DFT results

LiIn(CN2)2 [Pbcn]; r2SCAN shifted to the HSE06 gap; refractive index n_a at 589 nm: 2.46; RI at 589 nm (along b): 1.73; n (E ∥ c, λ = 589 nm): 1.73